First-principles data

The reaction Ge2H6(g) → GeH3* + GeH3* (dissociative adsorption) at the two atoms of one dimer (bare Si and bare Si) on H-terminated Si0.75Ge0.25(001)-(2×1) apart from the reaction site (2.41 nm² surface cell) was studied in HSE06-D3(BJ)//r2SCAN+rVV10 (remark: r2SCAN+rVV10 missed its lab check on barriers; a lower path may exist; a structure isn't fully relaxed; one random arrangement of the alloy; other bonds change too; the product isn't quite the equation's), where its reverse barrier equals 1.69 eV. The reaction O-Zr(NMe2)3* + N2H4 → O-Zr(NMe2)2(NHNH2)* + HNMe2 (co-reactant's ligand exchange; following O-H* + Zr(NMe2)4 → O-Zr(NMe2)3* + HNMe2; the grafted Zr is bonded to one O and one OH of the surface) on α-cristobalite SiO2(101) surface with 4.9 single silanol groups/nm² (1.63 nm² supercell) was studied in HSE06-D3(BJ)//r2SCAN+rVV10 with a ωB97M-V cluster correction (remark: r2SCAN+rVV10 missed its lab check on barriers; a barrierless path may exist; other bonds change too; the starting surface has a lower form), where its ΔE‡_rev (adsorbed products → TS) equals 0.91 eV. The ligand transfer Cl* + Zn(CH3)2 → CH3* + ZnCl(CH3), which hands CH3 to a top Hf atom (originally bonded to 4 O and 3 Cl) on chlorinated m-HfO2(-111) with 9.2 Cl/nm² (1.31 nm² surface cell) was studied in ωB97M-V//r2SCAN+rVV10 (remark: r2SCAN+rVV10 missed its lab check on barriers; a far lower form of the product probably exists; includes the strain of a crowded layer), where its barrier for the reverse step, starting from the adsorbed products equals 0.05 eV. The ligand transfer Cl* + HCOOH → HCOO* + HCl, which hands HCOO to a top Ga atom (originally bonded to 3 N and 2 Cl) on GaN (0001) slab carrying 0.75 Cl per top Ga (1.05 nm² surface cell) was studied in HSE06-D3(BJ)//r2SCAN+rVV10 (remark: r2SCAN+rVV10 missed its lab check on barriers; a higher saddle may lie on the way; other bonds change too; the polar slab has an unscreened field), where its barrier for the reverse step, starting from the adsorbed products equals 0.06 eV. Within ωB97M-V//r2SCAN+rVV10, the etch step *Zn + *OH + HF(g) + NH3(g) → *Zn-F + H2O(g) + NH3(g) (HF turning OH into H2O, with NH3 as the proton's relay, with its F going to Zn) on amorphous InGaZnO4 with 6.9 OH per nm² (1.16 nm² cell) (remark: not checked against measurements; a higher saddle may lie on the way; one patch of a glass that a learned potential made; the product is barely a minimum; the saddle covers only a later part of the step; the saddle covers only part of the step; the surface is metastable, as it has a lower form) is found to have a barrier for the reverse step, starting from the adsorbed products of 0.03 eV. Within HSE06-D3(BJ)//r2SCAN+rVV10 with a ωB97M-V cluster correction, the etch step (*Ge)2SiCl2 + Cl(g) → (*Ge)SiCl3 + *Ge• (Cl• breaking the Si-Ge back bond, from the Si side; once the site has reacted with 1 Cl2) on Si0.5Ge0.5(100)-(2×1) with one Cl per dimer atom (site with one Si atom initially bonded to two Cl (2.03, 2.09 Å) and two Ge (2.37, 2.43 Å), 1.22 nm² surface cell) (remark: r2SCAN+rVV10 missed its lab check on barriers; a higher saddle may lie on the way; includes the strain of a crowded layer; one random arrangement of the alloy; semilocal DFT tends to lower or remove radicals' barriers; the path was followed in a higher electronic state; the saddle covers only a later part of the step; the saddle covers only part of the step; the saddle may be that of another motion) is found to have a reverse barrier of 2.63 eV. Within r2SCAN+rVV10, the etch step H2O2(g) → H2O (near the surface, with no covalent bond to it) + O (on the site's neighbour Si and a further Si), with the surface's Si-Si parted (the first reaction of H2O2 near the Si-Si back bond of (*Si)2(*SiH)SiH; biaxially strained by -2%) on Si(100)(2×1) with two H atoms per dimer (one on each Si) (1.14 nm² surface cell) (remark: this method missed its lab check on barriers; a structure isn't fully relaxed; another bond may react more easily) is found to have a reverse barrier of 2.90 eV. Within r2SCAN+rVV10, a Si dangling bond backed by C_2O in the interface region of SiO2 on the 3C-SiC(001) substrate (0.8 Å into the 3C-SiC from interface 1, total charge 0, reaction: Si• + H2O → Si-OH + H) (remark: one path at one site in one model; the bonds that change differ from those named; a higher saddle may be missing; more than one step, with one saddle converged; the products have a lower arrangement; not checked against measurements) is found to have a reverse barrier of 0.64 eV.